Task: estimate the r²SCAN result for an O atom (bonded to 1 Ga and 2 Zn; 2.95 Å from the defect) at two interstitial H from a split H2 (charge 0; as one H on metal and a hydroxyl; the metals nearest to either H are In at 1.9 Å, Zn at 2.4 Å, Zn at 2.4 Å, Zn at 2.5 Å and Zn at 2.5 Å) in amorphous In-Ga-Zn-O (In:Ga:Zn = 2:1:2) (remark: not checked against measurements; a learned potential made the glass; with the core hole its sign may differ).
Answer: initial-state chemical shift of the O 1s binding energy from its mean in the defect-free film -0.27 eV and O 1s BE shift (initial state only, same atom, defective minus pristine) 0.04 eV

Task: estimate the r²SCAN result for an O atom (neighbours Ga at 1.91 Å (which has 5 O), Ga at 1.93 Å (5 O), In at 2.31 Å (5 O), In at 2.50 Å (6 O); 2.71 Å from the defect) at interstitial H (charge -1; as H on metal; nearest metals In at 1.8 Å, In at 2.1 Å, Ga at 2.7 Å, In at 3.2 Å and Ga at 3.4 Å) in amorphous InGaO_x (In/Ga = 1/1) (remark: not checked against measurements; a learned potential made the glass; usually not the lowest form at this charge; includes a lasting rearrangement of the glass; without the cell's charged background, about 0.2 eV higher per unit of positive charge; with the core hole its sign may differ).
Answer: initial-state chemical shift of the O 1s binding energy from its mean in the defect-free film 0.03 eV and O 1s BE shift (initial state only, same atom, defective minus pristine) 0.68 eV

Q: What does r²SCAN give for an O atom (neighbours Ga at 1.89 Å (which has 6 O), In at 2.06 Å (5 O), In at 2.11 Å (5 O)) in amorphous InGaO_x (In/Ga = 1/2) (quenched sample no. 3, free of defects) (remark: not checked against measurements; a learned potential made the glass)?
A: The initial-state chemical shift of the O 1s binding energy from its mean in the defect-free film is -0.40 eV.

Task: estimate the r²SCAN result for an O atom (bonded to 3 Ga; 2.88 Å from the defect) at an O vacancy holding two H (charge +2; as one H on metal and a hydroxyl; the missing O was bonded to 2 Ga and 1 Zn; nearest metals Ga at 1.8 Å, Zn at 2.2 Å, Ga at 2.9 Å, Zn at 3.1 Å and Ga at 3.2 Å) in amorphous GaZnO_x (Ga/Zn = 1/1) (remark: not checked against measurements; a learned potential made the glass; without the cell's charged background, about 0.2 eV higher per unit of positive charge; with the core hole its sign may differ).
Answer: initial-state chemical shift of the O 1s binding energy from its mean in the defect-free film 0.67 eV and O 1s BE shift (initial state only, same atom, defective minus pristine) 0.17 eV

Q: What does r²SCAN give for an O atom (bonded to 2 In and 1 Ga; 3.19 Å from the defect) at interstitial H (charge +1; as a hydroxyl; nearest metals Ga at 2.4 Å, Ga at 2.7 Å, Ga at 2.7 Å, Ga at 3.4 Å and In at 3.5 Å) in amorphous In-Ga-Zn-O (In:Ga:Zn = 2:3:1) (remark: not checked against measurements; a learned potential made the glass; without the cell's charged background, about 0.2 eV higher per unit of positive charge; with the core hole its sign may differ)?
A: The initial-state chemical shift of the O 1s binding energy from its mean in the defect-free film is 0.34 eV and the O 1s BE shift (initial state only, same atom, defective minus pristine) is -0.01 eV.

Task: estimate the r²SCAN result for an O atom (bonded to 4 Zn; 3.66 Å from the defect) at an O vacancy (charge +2; the missing O was bonded to 1 Ga and 2 Zn; nearest metals Zn at 2.0 Å, Zn at 2.7 Å, Ga at 2.7 Å, Zn at 2.8 Å and Zn at 3.0 Å) in amorphous Ga-Zn oxide (Ga:Zn = 1:5) (remark: not checked against measurements; a learned potential made the glass; includes a lasting rearrangement of the glass; without the cell's charged background, about 0.2 eV higher per unit of positive charge; with the core hole its sign may differ).
Answer: initial-state chemical shift of the O 1s binding energy from its mean in the defect-free film -0.23 eV and O 1s BE shift (initial state only, same atom, defective minus pristine) 0.13 eV

Task: estimate the r²SCAN result for an O atom (bonded to 2 In and 1 Ga; 3.87 Å from the defect) at interstitial H (charge -1; as a hydroxyl; nearest metals Ga at 2.5 Å, In at 2.6 Å, In at 2.6 Å, Ga at 2.6 Å and In at 3.1 Å) in amorphous In-Ga-Zn oxide (In:Ga:Zn = 3:1:1) (remark: not checked against measurements; a learned potential made the glass; metals trap two of the electrons, and in HSE06 such forms are almost never as stable as charge +1; without the cell's charged background, about 0.2 eV higher per unit of positive charge; with the core hole its sign may differ).
Answer: initial-state chemical shift of the O 1s binding energy from its mean in the defect-free film 0.47 eV and O 1s BE shift (initial state only, same atom, defective minus pristine) 0.23 eV

Q: What does r²SCAN give for an O atom (bonded to 3 In and 1 Zn; 3.14 Å from the defect) at an O vacancy holding one H (charge -1; as H on metal; the missing O was bonded to 2 In and 1 Zn; nearest metals In at 1.5 Å, In at 1.8 Å, Zn at 2.1 Å, Ga at 3.3 Å and Zn at 3.5 Å) in reduced-density amorphous InGaZnO4 (ρ = 5.24 g cm⁻³) (remark: not checked against measurements; a learned potential made the glass; it may ionize in a larger cell; metals trap two of the electrons, and in HSE06 such forms are almost never as stable as charge +1; without the cell's charged background, about 0.2 eV higher per unit of positive charge; with the core hole its sign may differ)?
A: The initial-state chemical shift of the O 1s binding energy from its mean in the defect-free film is -0.26 eV and the O 1s BE shift (initial state only, same atom, defective minus pristine) is 0.03 eV.

Task: estimate the r²SCAN result for an O atom (bonded to 1 In and 3 Zn; 2.54 Å from the defect) at interstitial H (charge -1; as a hydroxyl; nearest metals Zn at 2.5 Å, Zn at 2.6 Å, Zn at 2.7 Å, Zn at 2.8 Å and Zn at 2.9 Å) in amorphous In-Zn oxide (In:Zn = 1:2) (remark: not checked against measurements; a learned potential made the glass; it may ionize in a larger cell; metals trap two of the electrons, and in HSE06 such forms are almost never as stable as charge +1; includes a lasting rearrangement of the glass; without the cell's charged background, about 0.2 eV higher per unit of positive charge; with the core hole its sign may differ).
Answer: initial-state chemical shift of the O 1s binding energy from its mean in the defect-free film -0.34 eV and O 1s BE shift (initial state only, same atom, defective minus pristine) -0.10 eV

Task: estimate the r²SCAN result for an O atom (bonded to 1 In and 3 Zn; 3.10 Å from the defect) at an O vacancy (charge +2; the missing O was bonded to 2 In and 2 Zn; nearest metals In at 2.2 Å, Zn at 2.5 Å, Zn at 2.5 Å, Zn at 2.9 Å and Zn at 3.2 Å) in amorphous In-Ga-Zn-O (In:Ga:Zn = 5:1:6) (remark: not checked against measurements; a learned potential made the glass; includes a lasting rearrangement of the glass; without the cell's charged background, about 0.2 eV higher per unit of positive charge; with the core hole its sign may differ).
Answer: initial-state chemical shift of the O 1s binding energy from its mean in the defect-free film 0.25 eV and O 1s BE shift (initial state only, same atom, defective minus pristine) 0.25 eV

Q: What does r²SCAN give for an O atom (bonded to 1 In and 3 Ga; to 1 In and 2 Ga without the defect; 3.20 Å from the defect) at an O vacancy holding two H (charge +2; as one H on metal and a hydroxyl; the missing O was bonded to 2 Ga and 1 Zn; nearest metals Ga at 1.8 Å, Ga at 1.9 Å, Zn at 2.6 Å, Ga at 2.9 Å and Ga at 3.7 Å) in amorphous In-Ga-Zn-O (In:Ga:Zn = 1:4:1) (remark: not checked against measurements; a learned potential made the glass; without the cell's charged background, about 0.2 eV higher per unit of positive charge; with the core hole its sign may differ)?
A: The initial-state chemical shift of the O 1s binding energy from its mean in the defect-free film is 0.75 eV and the O 1s BE shift (initial state only, same atom, defective minus pristine) is 0.90 eV.

Q: What does r²SCAN give for an O atom (bonded to 2 Ga and 1 Zn; 3.43 Å from the defect) at interstitial H (charge +1; as a hydroxyl; nearest metals Ga at 2.4 Å, Zn at 2.4 Å, Ga at 2.6 Å, Ga at 3.1 Å and Ga at 3.3 Å) in amorphous Ga-Zn oxide (Ga:Zn = 2:1) (remark: not checked against measurements; a learned potential made the glass; without the cell's charged background, about 0.2 eV higher per unit of positive charge; with the core hole its sign may differ)?
A: The initial-state chemical shift of the O 1s binding energy from its mean in the defect-free film is 0.30 eV and the O 1s BE shift (initial state only, same atom, defective minus pristine) is 0.02 eV.

Q: What does r²SCAN give for an O atom (bonded to 2 In, 1 Ga and 1 Zn; 2.37 Å from the defect) at an O vacancy holding one H (charge -1; as H on metal; the missing O was bonded to 3 In and 1 Zn; nearest metals Zn at 1.7 Å, In at 1.9 Å, In at 2.0 Å, In at 2.4 Å and Ga at 3.7 Å) in amorphous In-Ga-Zn-O (In:Ga:Zn = 2:1:1) (remark: not checked against measurements; a learned potential made the glass; it may ionize in a larger cell; metals trap two of the electrons, and in HSE06 such forms are almost never as stable as charge +1; without the cell's charged background, about 0.2 eV higher per unit of positive charge; with the core hole its sign may differ)?
A: The initial-state chemical shift of the O 1s binding energy from its mean in the defect-free film is 0.20 eV and the O 1s BE shift (initial state only, same atom, defective minus pristine) is -0.19 eV.

Q: What does r²SCAN give for an O atom (neighbours Ga at 1.83 Å (which has 4 O), In at 2.10 Å (6 O), In at 2.13 Å (6 O); 2.52 Å from the defect) at interstitial H (charge -1; as H on metal; nearest metals Ga at 1.7 Å, Zn at 1.7 Å, Ga at 2.4 Å, In at 2.9 Å and In at 2.9 Å) in amorphous In-Ga-Zn-O (In:Ga:Zn = 3:2:1) (remark: not checked against measurements; a learned potential made the glass; usually not the lowest form at this charge; without the cell's charged background, about 0.2 eV higher per unit of positive charge; with the core hole its sign may differ)?
A: The initial-state chemical shift of the O 1s binding energy from its mean in the defect-free film is -0.14 eV and the O 1s BE shift (initial state only, same atom, defective minus pristine) is -0.59 eV.

Task: estimate the r²SCAN result for an O atom (bonded to 3 In and 1 Zn; 3.27 Å from the defect) at interstitial H (charge -1; as H on metal; nearest metals Zn at 1.6 Å, Zn at 2.2 Å, Zn at 2.7 Å, In at 2.8 Å and Zn at 3.0 Å) in amorphous InZnO_x (In/Zn = 2/1) (remark: not checked against measurements; a learned potential made the glass; usually not the lowest form at this charge; includes a lasting rearrangement of the glass; without the cell's charged background, about 0.2 eV higher per unit of positive charge; with the core hole its sign may differ).
Answer: initial-state chemical shift of the O 1s binding energy from its mean in the defect-free film 0.04 eV and O 1s BE shift (initial state only, same atom, defective minus pristine) 0.08 eV

Q: What does r²SCAN give for an O atom (bonded to 3 In; to 4 In without the defect; 3.64 Å from the defect) at an O vacancy with one H 2.5 Å away (charge -1; as H on metal; the missing O was bonded to 3 In; the metals nearest to the vacant site are In at 1.7 Å, In at 2.0 Å, In at 2.5 Å, In at 3.3 Å and In at 4.0 Å) in non-crystalline In2O3 (remark: not checked against measurements; a learned potential made the glass; it may ionize in a larger cell; metals trap two of the electrons, and in HSE06 such forms are almost never as stable as charge +1; without the cell's charged background, about 0.2 eV higher per unit of positive charge; with the core hole its sign may differ)?
A: The initial-state chemical shift of the O 1s binding energy from its mean in the defect-free film is 0.07 eV and the O 1s BE shift (initial state only, same atom, defective minus pristine) is 0.20 eV.

Q: What does r²SCAN give for an O atom (bonded to 1 In and 2 Zn; to 2 In and 2 Zn without the defect; 3.13 Å from the defect) at an O vacancy holding one H (charge -1; as H on metal; the missing O was bonded to 1 In and 2 Zn; nearest metals Zn at 1.8 Å, In at 2.4 Å, Zn at 2.4 Å, In at 3.4 Å and Zn at 3.7 Å) in amorphous In-Zn oxide (In:Zn = 1:1) (remark: not checked against measurements; a learned potential made the glass; it may ionize in a larger cell; metals trap two of the electrons, and in HSE06 such forms are almost never as stable as charge +1; without the cell's charged background, about 0.2 eV higher per unit of positive charge; with the core hole its sign may differ)?
A: The initial-state chemical shift of the O 1s binding energy from its mean in the defect-free film is 0.01 eV and the O 1s BE shift (initial state only, same atom, defective minus pristine) is -0.05 eV.

Q: What does r²SCAN give for an O atom (bonded to 3 Zn; to 4 Zn without the defect; 2.98 Å from the defect) at interstitial H (charge -1; as H on metal; nearest metals Zn at 1.6 Å, Zn at 1.7 Å, Zn at 2.4 Å, Zn at 2.5 Å and In at 3.1 Å) in amorphous InZnO_x (In/Zn = 1/5) (remark: not checked against measurements; a learned potential made the glass; usually not the lowest form at this charge; without the cell's charged background, about 0.2 eV higher per unit of positive charge; with the core hole its sign may differ)?
A: The initial-state chemical shift of the O 1s binding energy from its mean in the defect-free film is -1.16 eV and the O 1s BE shift (initial state only, same atom, defective minus pristine) is -0.53 eV.

Q: What does r²SCAN give for an O atom (bonded to 1 In and 3 Zn; 3.26 Å from the defect) at an O vacancy with one H 2.3 Å away (charge -1; as H on metal; the missing O was bonded to 1 In and 2 Zn; the metals nearest to the vacant site are Zn at 1.5 Å, Zn at 1.6 Å, In at 1.8 Å, In at 3.0 Å and In at 3.7 Å) in amorphous In-Zn oxide (In:Zn = 5:1) (remark: not checked against measurements; a learned potential made the glass; it may ionize in a larger cell; metals trap two of the electrons, and in HSE06 such forms are almost never as stable as charge +1; without the cell's charged background, about 0.2 eV higher per unit of positive charge; with the core hole its sign may differ)?
A: The initial-state chemical shift of the O 1s binding energy from its mean in the defect-free film is 0.07 eV and the O 1s BE shift (initial state only, same atom, defective minus pristine) is 0.05 eV.

Q: What does r²SCAN give for an O atom (bonded to 3 Ga; 1.96 Å from the defect) at interstitial H (charge +1; as a hydroxyl; nearest metals Ga at 2.4 Å, Ga at 2.5 Å, Ga at 2.6 Å, Ga at 2.8 Å and Ga at 3.1 Å) in amorphous InGaO_x (In/Ga = 1/5) (remark: not checked against measurements; a learned potential made the glass; includes a lasting rearrangement of the glass; without the cell's charged background, about 0.2 eV higher per unit of positive charge; with the core hole its sign may differ)?
A: The initial-state chemical shift of the O 1s binding energy from its mean in the defect-free film is 0.52 eV and the O 1s BE shift (initial state only, same atom, defective minus pristine) is 0.11 eV.

Task: estimate the r²SCAN result for an O atom (bonded to 2 Ga and 1 Zn; 2.81 Å from the defect) at interstitial H (charge -1; as H on metal; nearest metals Ga at 1.6 Å, Ga at 2.4 Å, Zn at 3.0 Å, Zn at 3.2 Å and Zn at 3.3 Å) in amorphous GaZnO_x (Ga/Zn = 1/2) (remark: not checked against measurements; a learned potential made the glass; usually not the lowest form at this charge; includes a lasting rearrangement of the glass; without the cell's charged background, about 0.2 eV higher per unit of positive charge; with the core hole its sign may differ).
Answer: initial-state chemical shift of the O 1s binding energy from its mean in the defect-free film -0.03 eV and O 1s BE shift (initial state only, same atom, defective minus pristine) 0.08 eV

Task: estimate the r²SCAN result for an O atom (bonded to 2 In and 2 Ga; 2.84 Å from the defect) at an O vacancy holding one H (charge +1; as H on metal; the missing O was bonded to 1 In and 2 Ga; nearest metals Ga at 1.9 Å, In at 2.1 Å, Ga at 2.4 Å, Zn at 2.8 Å and In at 3.6 Å) in amorphous In-Ga-Zn-O (In:Ga:Zn = 1:2:1) (remark: not checked against measurements; a learned potential made the glass; without the cell's charged background, about 0.2 eV higher per unit of positive charge; with the core hole its sign may differ).
Answer: initial-state chemical shift of the O 1s binding energy from its mean in the defect-free film 0.48 eV and O 1s BE shift (initial state only, same atom, defective minus pristine) 0.18 eV

Task: estimate the r²SCAN result for an O atom (bonded to 2 In and 1 Ga; 2.02 Å from the defect) at interstitial H (charge -1; as a hydroxyl; nearest metals In at 2.8 Å, In at 2.9 Å, Ga at 2.9 Å, In at 3.0 Å and In at 3.1 Å) in amorphous In-Ga oxide (In:Ga = 2:1) (remark: not checked against measurements; a learned potential made the glass; metals trap two of the electrons, and in HSE06 such forms are almost never as stable as charge +1; includes a lasting rearrangement of the glass; without the cell's charged background, about 0.2 eV higher per unit of positive charge; with the core hole its sign may differ).
Answer: initial-state chemical shift of the O 1s binding energy from its mean in the defect-free film 0.69 eV and O 1s BE shift (initial state only, same atom, defective minus pristine) 0.34 eV

Q: What does r²SCAN give for an O atom (bonded to 2 Ga and 1 Zn; 2.98 Å from the defect) at an O vacancy holding two H (charge 0; as two H on metals; the missing O was bonded to 3 Ga; nearest metals Ga at 1.8 Å, Ga at 2.1 Å, Ga at 2.2 Å, Ga at 3.1 Å and Zn at 3.4 Å) in amorphous GaZnO_x (Ga/Zn = 5/1) (remark: not checked against measurements; a learned potential made the glass; with the core hole its sign may differ)?
A: The initial-state chemical shift of the O 1s binding energy from its mean in the defect-free film is -0.19 eV and the O 1s BE shift (initial state only, same atom, defective minus pristine) is 0.08 eV.